Relaxed structures from a DFT study of Bi on S's site in Zn4SeS3 (P-43m)

They can include metastable forms and reference structures, such as a clean host or a free molecule. Learned potentials proposed many of the starting structures, and made any amorphous part.

A periodic cell (BiS35Se12Zn48, charge -1), relaxed in r2SCAN:
96
Lattice="5.4591 10.9182 5.4591 5.4591 5.4591 -10.9182 -5.4591 10.9182 -5.4591" pbc="T T T"
S 0.006 13.652 -13.646
Zn 1.397 14.995 -12.324
Zn 4.037 17.776 -12.316
S 2.725 13.653 -10.928
Se -0.002 16.311 -10.852
Se 5.453 16.374 -10.912
Se 5.468 21.847 -10.907
S 2.792 19.114 -10.848
Zn 3.936 9.618 -9.636
Zn 1.38 12.356 -9.535
Zn -1.417 14.946 -9.48
Zn 4.056 14.962 -9.528
Zn 1.403 17.773 -9.528
Zn 6.858 17.76 -9.513
Zn 4.091 20.441 -9.479
Bi 5.456 8.177 -8.185
S 2.667 10.978 -8.199
S 0.006 13.644 -8.187
S 5.452 13.632 -8.19
S 2.736 16.363 -8.192
S 5.461 19.084 -8.182
S 8.178 21.836 -8.192
S 2.739 21.852 -8.175
Zn 1.425 9.503 -6.869
Zn -1.365 12.289 -6.898
Zn 4.06 12.286 -6.858
Zn 1.398 14.969 -6.869
Zn 6.852 14.955 -6.864
Zn 4.065 17.747 -6.862
Zn 1.396 20.436 -6.876
Zn 6.84 20.427 -6.884
Zn 6.975 9.634 -6.753
Zn 9.524 17.751 -6.85
Zn 4.065 23.253 -6.848
Zn 3.935 6.734 -6.746
Se 0.017 10.907 -5.471
S -2.663 13.633 -5.534
S 2.721 13.639 -5.461
S 8.195 13.649 -5.451
Se -0.003 16.368 -5.476
Se 5.461 16.358 -5.458
S 2.737 19.1 -5.482
S 8.133 19.084 -5.526
Se 5.464 21.839 -5.473
S 2.662 8.173 -5.386
Se 5.464 10.978 -5.387
Zn -3.934 12.206 -4.168
Zn -1.368 9.485 -4.089
Zn 4.051 9.511 -4.072
Zn 1.395 12.313 -4.053
Zn -1.419 14.972 -4.068
Zn 4.044 14.964 -4.071
Zn 9.526 14.994 -4.053
Zn 1.412 17.751 -4.096
Zn 6.877 17.763 -4.056
Zn 4.082 20.413 -4.087
Zn 1.374 6.839 -4.003
Zn 6.853 12.361 -4.014
S 0.033 19.097 -2.781
S 2.753 21.809 -2.756
S 2.716 5.438 -2.712
S -0.004 8.194 -2.722
S 5.457 8.186 -2.734
S -2.659 10.847 -2.736
S 2.715 10.911 -2.721
S -0.012 13.647 -2.73
S 5.409 13.645 -2.697
S 8.115 16.293 -2.719
S -2.655 16.448 -2.727
S 2.723 16.365 -2.735
S 5.468 19.092 -2.734
Zn 1.377 4.033 -1.378
Zn -1.416 6.887 -1.425
Zn 4.052 6.851 -1.414
Zn 1.387 9.514 -1.395
Zn 4.031 12.296 -1.384
Zn 6.813 14.935 -1.371
Zn 1.381 14.974 -1.401
Zn 4.074 17.748 -1.413
Zn -1.352 17.821 -1.401
Zn 1.429 20.392 -1.446
Se -0.007 5.517 -0.057
Se 0.02 21.76 -0.067
S 2.731 8.185 -0.009
Se 5.462 10.911 0
S 2.711 13.642 0.005
S 8.176 13.632 0.017
Se 5.444 16.364 0.025
S 2.747 19.082 -0.02
Zn 1.403 6.843 1.404
Zn 4.055 9.507 1.386
Zn 6.859 12.3 1.414
Zn 4.037 14.964 1.404
Zn 1.411 17.786 1.402
S 2.724 10.896 2.724
S 5.447 13.632 2.727

A periodic cell (BiS35Se12Zn48, charge +1, atomic moments summing to 1.5 μB), relaxed in r2SCAN:
96
Lattice="5.4591 10.9182 5.4591 5.4591 5.4591 -10.9182 -5.4591 10.9182 -5.4591" pbc="T T T"
Zn 4.038 12.305 -12.293
Zn 1.386 14.97 -12.338
Zn 1.73 20.581 -12.164
Se 5.465 5.495 -10.885
Se 5.455 10.893 -10.884
S 2.715 13.661 -10.924
Se -0.001 16.406 -10.938
S 2.838 19.076 -10.85
Zn 3.748 9.653 -9.66
Zn 6.865 12.321 -9.499
Zn 1.339 12.379 -9.545
Zn -1.415 14.98 -9.524
Zn 4.065 14.976 -9.532
Zn 1.411 17.787 -9.504
Zn 4.11 20.46 -9.47
Bi 5.463 8.203 -8.181
S -2.722 10.925 -8.192
S 2.626 10.992 -8.176
S 5.461 13.649 -8.197
S 0 13.699 -8.194
S 2.736 16.37 -8.21
S 0.004 19.101 -8.187
S 5.462 19.088 -8.187
S 2.726 21.844 -8.189
S 5.451 24.572 -8.196
Zn 1.342 9.532 -6.859
Zn -1.354 12.31 -6.911
Zn 4.067 12.32 -6.886
Zn 1.427 14.99 -6.856
Zn 6.854 14.979 -6.867
Zn 4.046 17.773 -6.871
Zn 1.397 20.441 -6.864
Zn 6.808 20.464 -6.9
Zn 4.041 23.247 -6.864
Zn 3.736 6.672 -6.684
S -2.731 8.196 -5.456
Se 5.474 10.896 -5.496
S 2.732 13.628 -5.475
S -2.644 13.678 -5.515
S 8.191 13.658 -5.463
Se 0.039 16.395 -5.458
Se 5.433 16.358 -5.477
S 2.733 19.112 -5.474
S 8.091 19.084 -5.528
Se 5.434 21.848 -5.465
S 2.635 8.209 -5.403
Se -0.014 10.934 -5.441
Zn -3.733 12.152 -4.205
Zn -1.344 9.449 -4.064
Zn 4.08 9.5 -4.064
Zn 1.42 12.308 -4.052
Zn 6.868 12.318 -4.062
Zn -1.34 14.99 -4.064
Zn 4.042 14.963 -4.072
Zn 9.513 14.972 -4.058
Zn 1.426 17.791 -4.052
Zn 6.801 17.767 -4.069
Zn 4.048 20.431 -4.072
Zn 1.347 6.821 -4.011
S 5.424 13.606 -2.753
S 2.723 5.446 -2.721
S -2.725 5.459 -2.726
S 0.004 8.159 -2.679
S -2.628 10.848 -2.696
S 2.743 10.891 -2.74
S 0.029 13.653 -2.731
S 8.082 16.305 -2.75
S 2.731 16.37 -2.735
S -2.617 16.453 -2.741
S 0.038 19.148 -2.736
S 5.442 19.104 -2.728
Zn 1.38 4.042 -1.409
Zn 4.073 6.843 -1.397
Zn 1.428 9.5 -1.392
Zn -1.326 12.309 -1.391
Zn 4.045 12.29 -1.394
Zn 6.782 14.907 -1.387
Zn 1.412 14.99 -1.385
Zn -1.324 17.847 -1.379
Zn 4.037 17.773 -1.402
Zn 1.414 20.463 -1.392
S 2.743 8.162 0.007
Se 0.035 10.898 0.012
Se 5.466 10.92 -0.001
S 2.727 13.637 0.002
S 8.178 13.65 0.002
Se 0.018 16.392 0.014
Se 5.438 16.374 -0.004
Zn 4.064 9.515 1.384
Zn 1.417 12.31 1.412
Zn 6.859 12.316 1.407
Zn 4.043 14.969 1.392
Zn 1.415 17.784 1.413
S 2.744 10.903 2.733
S 5.448 13.644 2.726
Zn 4.049 12.324 4.044

A periodic cell (BiS35Se12Zn48, charge +3), relaxed in r2SCAN:
96
Lattice="5.4591 10.9182 5.4591 5.4591 5.4591 -10.9182 -5.4591 10.9182 -5.4591" pbc="T T T"
Zn 3.985 12.291 -12.277
Zn 1.379 14.961 -12.345
Zn 2.122 20.661 -12.161
Se -0.023 16.488 -11.029
S 2.713 13.66 -10.92
S 2.908 19.039 -10.862
Se 5.482 5.583 -10.839
Se 5.507 10.639 -10.578
Zn 3.36 9.714 -9.691
Zn 1.223 12.447 -9.608
Zn -1.474 15.047 -9.572
Zn 4.094 14.999 -9.572
Zn 1.404 17.802 -9.531
Zn 4.177 20.448 -9.485
S 2.745 16.383 -8.264
S 2.725 21.811 -8.252
Bi 5.445 8.706 -8.206
S -2.709 10.979 -8.206
S 2.44 11.069 -8.181
S 5.474 13.644 -8.231
S -0.049 13.779 -8.246
S 5.482 19.053 -8.22
S 5.464 24.56 -8.207
Zn 4.001 12.352 -6.996
Zn 1.242 9.516 -6.864
Zn -1.316 12.343 -6.941
Zn 1.454 14.992 -6.908
Zn 6.86 14.986 -6.897
Zn 4.043 17.773 -6.895
Zn 1.391 20.432 -6.88
Zn 6.767 20.448 -6.936
Zn 4.026 23.251 -6.898
Zn 3.586 6.595 -6.653
Se 5.373 10.533 -5.971
S 8.033 19.038 -5.57
S -2.719 8.208 -5.451
S 2.734 13.601 -5.517
S -2.582 13.702 -5.497
S 8.242 13.666 -5.519
Se 5.413 16.332 -5.52
Se 0.094 16.418 -5.52
S 2.742 19.125 -5.516
Se 5.407 21.854 -5.515
S 2.552 8.179 -5.434
Se -0.061 10.916 -5.425
Zn -3.601 12.109 -4.283
Zn 4.049 9.422 -4.131
Zn 1.419 12.283 -4.105
Zn -1.208 15.001 -4.095
Zn 4.018 14.964 -4.12
Zn 9.568 14.98 -4.069
Zn 1.45 17.814 -4.083
Zn 6.725 17.751 -4.103
Zn 4.01 20.468 -4.104
Zn 1.287 6.769 -4.02
Zn -1.351 9.418 -4.016
Zn 7.043 12.451 -4.003
S 5.459 8.192 -2.777
S 2.783 10.875 -2.821
S 5.415 13.562 -2.842
S 8.077 16.313 -2.827
S 2.74 16.371 -2.769
S -2.449 16.53 -2.795
S 5.394 19.113 -2.777
S 0.011 2.746 -2.74
S -2.704 5.43 -2.707
S 2.685 5.463 -2.708
S -2.635 10.869 -2.671
S 0.079 13.637 -2.748
S 0.122 19.208 -2.736
S 0.005 8.1 -2.629
Zn 6.751 14.905 -1.456
Zn 1.418 3.991 -1.395
Zn 4.085 6.837 -1.431
Zn 1.492 9.489 -1.43
Zn -1.249 12.28 -1.414
Zn 4.059 12.258 -1.418
Zn 1.464 14.975 -1.413
Zn 4.023 17.784 -1.43
Zn -1.183 17.889 -1.386
Zn 1.462 20.53 -1.374
S 8.166 13.686 -0.056
Se 5.415 16.352 -0.056
S 2.787 8.164 -0.01
Se 0.102 10.867 -0.023
Se 5.493 10.929 -0.019
S 2.764 13.619 -0.028
Se 0.079 16.377 0.004
Zn 1.481 6.906 1.433
Zn 4.118 9.527 1.387
Zn 1.462 12.293 1.385
Zn 6.876 12.346 1.372
Zn 4.054 14.957 1.373
Zn 1.446 17.782 1.407
S 2.773 10.898 2.726
Zn 4.073 12.335 4.012

A periodic cell (BiS35Se12Zn48, atomic moments summing to 0.8 μB), relaxed in r2SCAN:
96
Lattice="5.4591 10.9182 5.4591 5.4591 5.4591 -10.9182 -5.4591 10.9182 -5.4591" pbc="T T T"
S 0.01 13.664 -13.65
Zn 4.052 12.337 -12.307
Zn 1.405 15.009 -12.337
Se 0.001 10.929 -10.928
Se 5.449 10.911 -10.923
S 2.721 13.672 -10.931
Se -0.001 16.388 -10.914
S 2.84 19.085 -10.811
Zn 3.824 9.56 -9.702
Zn 6.866 12.295 -9.504
Zn 1.389 12.353 -9.539
Zn -1.4 14.984 -9.512
Zn 4.065 14.969 -9.528
Zn 1.413 17.774 -9.502
Zn 4.117 20.468 -9.458
Bi 5.484 8.181 -8.197
S 2.68 10.943 -8.202
S 5.464 13.636 -8.199
S 0.022 13.671 -8.212
S 2.738 16.356 -8.19
S 0.007 19.105 -8.187
S 5.465 19.082 -8.184
S 2.743 21.856 -8.171
Zn 1.374 9.514 -6.88
Zn -1.341 12.297 -6.924
Zn 4.078 12.287 -6.883
Zn 1.422 14.965 -6.851
Zn 6.857 14.96 -6.867
Zn 4.061 17.752 -6.867
Zn 1.402 20.441 -6.868
Zn 6.819 20.459 -6.91
Zn 4.069 23.266 -6.853
Zn 3.817 6.796 -6.681
Zn 7.054 9.58 -6.666
S -2.62 13.672 -5.564
S 8.085 19.051 -5.569
Se 0.009 10.919 -5.465
S 2.742 13.615 -5.47
S 8.201 13.657 -5.451
Se 5.446 16.346 -5.468
Se 0.025 16.378 -5.468
S 2.739 19.101 -5.482
S 2.728 2.733 -5.447
Se -0.013 5.454 -5.443
S 2.625 8.237 -5.357
Se 5.477 10.951 -5.417
Zn -3.855 12.241 -4.254
Zn -1.372 9.488 -4.081
Zn 1.406 12.312 -4.052
Zn -1.377 14.987 -4.062
Zn 4.044 14.957 -4.068
Zn 9.532 14.996 -4.052
Zn 6.835 17.745 -4.068
Zn 1.424 17.77 -4.073
Zn 4.065 20.423 -4.089
Zn 1.347 6.845 -3.997
Zn 4.072 9.536 -4.041
Zn 6.869 12.345 -4.029
S 0.025 19.097 -2.757
S 5.451 19.089 -2.75
S -2.723 5.472 -2.73
S 2.722 5.456 -2.726
S -0.011 8.198 -2.696
S -2.668 10.89 -2.745
S 2.725 10.92 -2.71
S 0.003 13.646 -2.728
S 5.433 13.641 -2.713
S 8.134 16.336 -2.721
S -2.677 16.402 -2.712
S 2.73 16.366 -2.734
S 2.75 21.82 -2.748
Zn 1.387 4.043 -1.409
Zn 4.072 6.842 -1.407
Zn 1.418 9.51 -1.379
Zn -1.379 12.308 -1.392
Zn 4.051 12.307 -1.378
Zn 6.821 14.945 -1.376
Zn 1.389 14.979 -1.4
Zn -1.362 17.806 -1.394
Zn 4.064 17.757 -1.412
Zn 1.419 20.407 -1.432
S 2.739 8.16 0.003
Se 0.015 10.905 0.008
Se 5.467 10.912 0.004
S 2.715 13.644 0.002
Se 0.019 16.393 0.01
S 2.745 19.095 -0.013
Se 0.021 21.795 -0.044
Zn 4.065 9.499 1.386
Zn 1.41 12.306 1.407
Zn 6.868 12.308 1.408
Zn 4.038 14.969 1.397
Zn 1.416 17.791 1.403
S 2.733 10.89 2.718
S 5.451 13.638 2.721
Zn 4.069 12.286 4.041

A periodic cell (BiS35Se12Zn48, charge +2, atomic moments summing to 0.7 μB), relaxed in r2SCAN:
96
Lattice="5.4591 10.9182 5.4591 5.4591 5.4591 -10.9182 -5.4591 10.9182 -5.4591" pbc="T T T"
Zn 4.02 12.294 -12.295
Zn 1.372 14.958 -12.322
Zn 2.078 20.559 -12.175
Se 5.453 10.888 -10.879
S 2.705 13.65 -10.923
Se -0.029 16.403 -10.942
Se 5.464 5.569 -10.804
S 2.923 19.009 -10.811
Zn 3.703 9.712 -9.677
Zn 1.276 12.401 -9.573
Zn 4.085 14.951 -9.553
Zn -1.458 14.98 -9.526
Zn 1.405 17.76 -9.501
Zn 4.182 20.437 -9.465
S -2.728 10.941 -8.183
S 2.535 11 -8.207
S 5.473 13.617 -8.202
S -0.03 13.717 -8.199
S 2.757 16.352 -8.229
S -0.003 19.084 -8.213
S 5.504 19.06 -8.183
S 2.72 21.797 -8.236
S 8.183 21.816 -8.175
S 5.448 24.555 -8.191
Bi 5.39 8.441 -7.937
Zn 4.026 12.291 -6.96
Zn 1.295 9.503 -6.874
Zn -1.363 12.32 -6.906
Zn 1.457 14.965 -6.876
Zn 6.848 14.977 -6.883
Zn 4.05 17.765 -6.884
Zn 1.384 20.415 -6.873
Zn 6.807 20.448 -6.879
Zn 4.02 23.232 -6.88
Zn 3.671 6.648 -6.654
Se 5.405 10.542 -5.839
S 2.763 13.583 -5.49
S 8.214 13.644 -5.498
S -2.657 13.708 -5.496
Se 5.432 16.345 -5.49
Se 0.076 16.391 -5.492
S 2.734 19.105 -5.491
S 8.105 19.08 -5.497
Se 5.407 21.843 -5.485
S -2.735 8.192 -5.441
S 2.547 8.164 -5.391
Se -0.036 10.916 -5.446
Zn -3.674 12.174 -4.191
Zn 4.037 9.419 -4.093
Zn 1.423 12.276 -4.083
Zn -1.267 14.976 -4.1
Zn 4.043 14.959 -4.092
Zn 1.434 17.791 -4.055
Zn 6.775 17.765 -4.08
Zn 4.027 20.436 -4.074
Zn 1.284 6.764 -4.007
Zn -1.364 9.45 -4.047
Zn 6.998 12.378 -4.03
Zn 9.529 14.97 -4.037
S 2.767 10.869 -2.786
S 5.43 13.544 -2.819
S 8.076 16.307 -2.767
S -2.527 16.481 -2.796
S 2.7 5.448 -2.724
S -0.016 8.14 -2.683
S -2.649 10.865 -2.665
S 0.049 13.621 -2.74
S 2.74 16.356 -2.747
S 5.407 19.089 -2.749
S 0.082 19.18 -2.717
Zn 1.372 4.048 -1.419
Zn 4.072 6.816 -1.413
Zn 1.452 9.466 -1.431
Zn -1.26 12.256 -1.386
Zn 4.055 12.256 -1.407
Zn 6.769 14.886 -1.421
Zn 1.439 14.955 -1.406
Zn -1.253 17.848 -1.396
Zn 4.027 17.766 -1.403
Zn 1.431 20.505 -1.339
S 2.77 8.157 -0.008
Se 0.094 10.852 0.007
Se 5.474 10.903 -0.013
S 2.748 13.61 -0.019
S 8.158 13.641 -0.023
Se 5.411 16.326 -0.029
Se 0.052 16.369 -0.001
Zn 1.424 6.866 1.393
Zn 4.083 9.503 1.388
Zn 1.454 12.288 1.403
Zn 6.849 12.307 1.399
Zn 4.03 14.953 1.395
Zn 1.42 17.772 1.417
S 2.771 10.891 2.748
S 5.451 13.643 2.723
Zn 4.058 12.339 4.05

A periodic cell (BiS35Se12Zn48, charge +4, atomic moments summing to 0.7 μB), relaxed in r2SCAN:
96
Lattice="5.4591 10.9182 5.4591 5.4591 5.4591 -10.9182 -5.4591 10.9182 -5.4591" pbc="T T T"
S 2.743 10.892 -13.628
Zn 4.076 12.297 -12.298
Zn 1.392 14.894 -12.308
Zn 3.981 20.514 -12.261
S 2.678 19.036 -10.991
S 2.74 13.62 -10.909
Se 0.033 16.345 -10.908
Zn 3.626 9.851 -9.899
Zn 1.353 12.333 -9.54
Zn 6.826 12.41 -9.539
Zn -1.433 14.95 -9.508
Zn 4.067 14.952 -9.532
Zn 1.29 17.63 -9.317
Zn 4.159 20.57 -9.301
S 2.725 5.479 -8.186
S -2.724 10.94 -8.196
S 2.682 10.918 -8.156
S 0.012 13.668 -8.208
S 5.464 13.656 -8.168
S 2.786 16.353 -8.172
S 5.456 19.065 -8.212
S 2.694 21.846 -8.153
S 5.438 24.541 -8.177
Bi 6.144 8.866 -7.077
Zn 1.307 9.503 -6.863
Zn -1.353 12.313 -6.933
Zn 4.047 12.341 -6.894
Zn 1.432 14.952 -6.883
Zn 6.863 15.012 -6.853
Zn 6.8 20.433 -6.892
Zn 4.073 17.774 -6.823
Zn 1.375 20.41 -6.827
Zn 4.04 23.241 -6.811
Zn 3.775 6.644 -6.543
Se 5.427 10.87 -5.47
S 2.74 13.632 -5.466
S -2.688 13.685 -5.524
S 8.208 13.686 -5.457
Se 0.073 16.414 -5.529
Se 10.874 16.405 -5.458
S 2.738 19.107 -5.476
S 8.125 19.059 -5.509
Se 5.447 21.825 -5.461
S 2.635 8.226 -5.405
Se -0.031 10.929 -5.443
Se 5.467 16.375 -5.449
Zn -3.673 11.991 -4.437
Zn -1.347 15.049 -4.233
Zn -1.352 9.429 -4.081
Zn 1.467 12.251 -4.122
Zn 6.938 12.329 -4.076
Zn 4.074 14.965 -4.079
Zn 1.427 17.791 -4.074
Zn 4.031 20.437 -4.07
Zn 1.334 6.813 -4.033
Zn 3.99 9.505 -4.002
Zn 9.534 14.981 -4.017
Zn 6.807 17.787 -4.026
S 5.469 13.604 -2.79
S 2.737 16.368 -2.765
S -2.598 16.466 -2.771
S 0.069 19.172 -2.767
S 2.721 5.457 -2.738
S -0.002 8.162 -2.697
S 5.434 8.2 -2.725
S -2.729 10.84 -2.742
S 2.712 10.928 -2.701
S -0.037 13.679 -2.719
S 5.415 19.111 -2.73
Zn 1.375 4.038 -1.477
Zn -1.332 12.12 -1.467
Zn 4.036 6.848 -1.404
Zn 1.406 9.489 -1.395
Zn 4.093 12.313 -1.409
Zn 6.828 14.945 -1.427
Zn 1.549 14.976 -1.393
Zn 4.04 17.757 -1.413
Zn -1.327 17.986 -1.424
Zn 1.417 20.479 -1.405
Se 0.05 5.417 0.042
S 2.743 8.184 0.001
Se 0.028 10.89 0.02
Se 5.461 10.92 -0.01
S 2.754 13.624 -0.003
S 8.171 13.663 -0.007
Se 0.04 16.41 0.012
Se 5.446 16.361 -0.03
S 2.716 19.1 -0.016
Zn 4.066 9.539 1.381
Zn 1.436 12.307 1.389
Zn 6.859 12.309 1.38
Zn 4.063 14.978 1.379
Zn 1.514 17.862 1.515
S 2.732 10.908 2.721
S 5.451 13.643 2.698
Zn 4.054 12.337 3.994

A periodic cell (BiS35Se12Zn48, charge +3), relaxed in r2SCAN:
96
Lattice="5.4591 10.9182 5.4591 5.4591 5.4591 -10.9182 -5.4591 10.9182 -5.4591" pbc="T T T"
S 2.737 10.878 -13.608
S 2.808 16.328 -13.554
Zn 3.863 12.425 -12.38
Zn 1.335 14.986 -12.31
Zn 2.127 20.639 -12.153
Se -0.051 16.486 -10.98
S 2.693 13.683 -10.883
Se 5.458 5.578 -10.799
S 2.896 19.026 -10.83
Se 5.533 10.541 -10.433
Zn 3.335 9.715 -9.685
Zn 1.221 12.441 -9.572
Zn -1.489 15.037 -9.529
Zn 4.11 14.993 -9.529
Zn 1.399 17.786 -9.493
Zn 4.156 20.447 -9.462
Zn 6.879 23.242 -9.48
Zn 6.936 12.337 -9.432
Bi 5.458 8.69 -8.179
S -2.707 10.964 -8.162
S 5.469 13.629 -8.192
S -0.05 13.772 -8.207
S 2.745 16.368 -8.235
S 5.469 19.052 -8.2
S 2.706 21.805 -8.225
S 5.446 24.558 -8.171
S 2.443 11.059 -8.147
Zn -1.306 12.324 -6.903
Zn 4.007 12.337 -6.947
Zn 1.454 14.987 -6.873
Zn 6.85 14.984 -6.868
Zn 4.03 17.773 -6.877
Zn 1.374 20.421 -6.855
Zn 6.743 20.441 -6.902
Zn 4 23.244 -6.87
Zn 1.237 9.506 -6.846
Zn 3.582 6.613 -6.648
Se 5.397 10.564 -5.904
S 2.742 13.604 -5.479
S -2.575 13.679 -5.462
S 8.227 13.664 -5.485
Se 5.398 16.332 -5.495
Se 0.092 16.414 -5.483
S 8.012 19.027 -5.541
S 2.733 19.119 -5.484
Se 5.394 21.851 -5.482
S -2.726 8.207 -5.406
S 2.547 8.182 -5.409
Se -0.032 10.918 -5.396
Zn -3.621 12.102 -4.245
Zn 4.048 9.421 -4.115
Zn 1.448 12.284 -4.054
Zn -1.211 14.994 -4.073
Zn 4.023 14.964 -4.075
Zn 6.708 17.737 -4.066
Zn 4.011 20.449 -4.065
Zn 1.292 6.765 -4.003
Zn -1.353 9.447 -3.999
Zn 6.998 12.402 -4.019
Zn 9.54 14.972 -4.025
Zn 1.443 17.812 -4.037
S 5.446 8.183 -2.751
S 2.787 10.855 -2.777
S 5.414 13.552 -2.814
S 8.055 16.305 -2.788
S -2.429 16.528 -2.757
S 0.001 2.735 -2.696
S 2.658 5.452 -2.659
S 0.08 13.63 -2.718
S 2.731 16.365 -2.729
S 5.38 19.094 -2.735
S 0.11 19.207 -2.698
S 0.008 8.115 -2.625
Zn 4.078 6.827 -1.395
Zn 1.487 9.481 -1.388
Zn -1.258 12.283 -1.386
Zn 4.061 12.254 -1.395
Zn 6.744 14.884 -1.422
Zn 1.449 14.966 -1.377
Zn 4.008 17.767 -1.378
Zn 1.404 3.971 -1.338
Zn -1.187 17.897 -1.335
Zn 1.45 20.523 -1.329
S 2.765 8.14 0.025
Se 0.095 10.871 0.003
Se 5.476 10.912 0.015
S 2.759 13.613 -0.002
S 8.154 13.668 -0.015
Se 5.409 16.337 -0.018
Se 0.07 16.373 0.04
Zn 4.091 9.51 1.414
Zn 1.451 12.296 1.407
Zn 6.866 12.324 1.417
Zn 4.053 14.942 1.4
S 2.758 10.894 2.753
Zn 4.054 12.326 4.038

A periodic cell (BiS17Se6Zn24, charge +3), relaxed in r2SCAN with forces of up to 0.10 eV/Å left:
48
Lattice="-5.4591 -5.4591 5.4591 -5.4591 5.4591 5.4591 -5.4591 0 -10.9182" pbc="T T T"
S -8.229 0.05 -8.11
Zn -6.924 1.531 -6.76
S -8.207 -2.73 -5.535
Se -5.462 -0.012 -5.545
S -8.385 2.71 -5.409
Zn -9.229 -4.379 -4.421
Zn -6.867 -1.377 -4.228
Zn -9.675 1.389 -4.033
Zn -4.213 1.218 -3.936
S -7.989 0.19 -2.858
S -5.569 -2.762 -2.756
S -2.78 -0.042 -2.69
S -11.01 2.713 -2.731
Bi -10.34 -2.175 -1.924
Zn -12.369 1.368 -1.476
Zn -4.043 -1.49 -1.395
Zn -7.197 -1.302 -1.36
Zn -6.817 1.619 -1.435
Zn -9.588 3.995 -1.438
Se -10.985 -0.16 -0.166
S -8.37 -2.832 -0.115
Se -5.532 -0.029 -0.019
Se -0.153 0.032 0.048
S -8.255 2.726 -0.015
Zn -12.408 -1.477 1.328
Zn -9.53 1.299 1.263
Zn -6.949 4.026 1.421
Zn -1.511 -1.386 1.477
Zn -4.098 1.427 1.543
Zn -6.912 -1.299 1.574
S -10.897 -2.655 2.648
S -5.564 -2.717 2.745
S -13.694 -0.077 2.692
S -8.297 0.051 2.77
S -5.578 2.695 2.762
Zn -9.621 -1.367 4.049
Zn -4.134 -1.388 4.035
Zn -12.352 1.224 4.019
Zn -6.943 -4.043 4.055
Zn -6.92 1.396 4.139
Zn -4.24 4.023 4.117
S -8.37 -2.799 5.426
Se -5.544 -0.109 5.543
Se -10.998 -0.034 5.502
S -8.254 2.705 5.531
Zn -7.404 -1.13 6.565
Zn -9.649 1.422 6.875
S -8.371 -0.009 8.25

A periodic cell (BiS17Se6Zn24, charge +3), relaxed in r2SCAN:
48
Lattice="-5.4591 -5.4591 5.4591 -5.4591 5.4591 5.4591 -5.4591 0 -10.9182" pbc="T T T"
Zn -7.599 1.241 -6.64
Se -5.375 0.379 -5.819
S -8.056 -2.678 -5.514
Se -11.016 -0.119 -5.289
S -8.454 2.804 -5.308
Se -11.017 -5.267 -5.194
Zn -9.093 -4.181 -4.183
Zn -6.766 -1.343 -4.143
Zn -9.689 1.39 -3.943
S -8.02 0.122 -2.877
S -2.74 -0.014 -2.73
S -10.973 2.777 -2.66
Bi -10.935 -2.869 -2.323
Zn -9.446 4.096 -1.498
Zn -4.049 -1.41 -1.403
Zn -12.292 1.348 -1.448
Zn -6.759 1.491 -1.419
Zn -8.807 -1.19 -1.249
Se -10.879 -0.333 -0.313
S -8.195 2.748 -0.069
S -7.94 -2.781 0.043
Se -5.494 -0.014 -0.031
Zn -9.418 1.376 1.335
Zn -9.396 -4.017 1.392
Zn -12.255 -1.522 1.351
Zn -4.241 1.424 1.439
Zn -6.882 4.057 1.404
Zn -6.779 -1.357 1.497
Zn -1.495 -1.402 1.492
S -10.844 2.75 2.576
S -10.836 -2.741 2.662
S -13.433 -0.053 2.704
S -3.004 -0.101 2.742
S -8.197 0.002 2.728
S -5.537 -2.774 2.809
S -5.548 2.754 2.832
Zn -9.559 -1.376 4.02
Zn -12.126 1.399 4.005
Zn -6.947 -4.062 4.1
Zn -6.921 1.386 4.134
Zn -4.208 -1.51 4.155
Zn -4.273 4.154 4.181
S -8.349 -2.779 5.462
Se -10.893 -0.028 5.481
S -8.219 2.742 5.509
Zn -7.427 -1.151 6.684
Zn -9.614 1.467 6.873
S -8.382 0.065 8.313
